Computed values

| Formula | Space group | Case | Method | Remark | Result | experiment |
|---|---|---|---|---|---|---|
| HfGeSi4N8 | R3m | -3% biaxial strain in the (10-10) plane | DFT-LDA | - | c 13.63 Å; mass per unit volume 6.348 g/cm^3; mean NN distance 1.821 Å; shortest Hf–X distance (X in the first shell) 2.022 Å; d_max from Hf to its first coordination shell 2.092 Å; lattice strain Δd/d0 of the (10-10) planes 1.856 % | - |
| ordered CuIn0.5Al0.5Te2 | No. 82 | -2.4% uniaxial deformation along [110] | DFT (PBEsol) | - | c 12.33 Å; mass per unit volume 5.807 g/cm^3; mean NN distance 2.583 Å; shortest Te–X distance (X in the first shell) 2.540 Å; d_max from Te to its first coordination shell 2.793 Å; average lateral strain 0.739 % | - |
| ordered MnSi0.25Ge0.75 | No. 146 | (11-20) plane strained biaxially by +3% | DFT (PBE) | - | c 8.333 Å; mass per unit volume 7.130 g/cm^3; mean NN distance 2.415 Å; shortest Ge–X distance (X in the first shell) 2.403 Å; d_max from Ge to its first coordination shell 3.018 Å; lattice strain Δd/d0 of the (11-20) planes -2.035 % | - |
| ordered HgTe0.5S0.5 | No. 166 | - | r2SCAN meta-GGA | doubtful | c 20.47 Å | - |
| ordered PbZr0.5Ti0.5O3 | No. 25 | Pm before optimization | DFT (PBE) | doubtful | c 4.452 Å | - |
| Na3AsP2H18 | P-3m1 | -0.75% biaxial strain in the (10-10) plane | DFT (PBE) | - | c 6.043 Å; mass per unit volume 1.684 g/cm^3; mean NN distance 1.657 Å; shortest As–X distance (X in the first shell) 1.634 Å; d_max from As to its first coordination shell 1.634 Å | - |
| RuAl2 | No. 139 | +1% uniaxial deformation along [100] | DFT (PBE) | - | c 8.444 Å; mass per unit volume 6.100 g/cm^3; mean NN distance 2.611 Å; shortest Ru–X distance (X in the first shell) 2.611 Å; d_max from Ru to its first coordination shell 3.182 Å; average lateral strain -0.274 % | unstrained RuAl2 (Fddd): density 6.206 g/cm³ (X-ray) |
| CuAu-ordered InGaSb2 | P-4m2 | -1.2% uniaxial strain along [100] | DFT (PBEsol) | - | c 6.358 Å; mass per unit volume 5.662 g/cm^3; mean NN distance 2.700 Å; shortest Sb–X distance (X in the first shell) 2.665 Å; d_max from Sb to its first coordination shell 2.799 Å; average lateral strain 0.337 % | - |